First-principles data

| Formula | Space group | System | Theory | Typical Zn–Zn NN distance [Å] | Typical shortest Zn–Cu distance for each Zn atom [Å] | Typical shortest Zn–Al distance for each Zn atom [Å] | Typical Cu–Cu NN distance [Å] | Typical shortest Cu–Al distance for each Cu atom [Å] | Typical Al–Al NN distance [Å] |
|---|---|---|---|---|---|---|---|---|---|
| copper dialuminide (CuAl2) | I4/mcm | Zn randomly substituted for Al, 6.2 per 100 lattice sites, or 9% of the Al sites | DFT-PBEsol | 3.68 | 2.56 | 2.69 | 2.39 | 2.54 | 2.70 |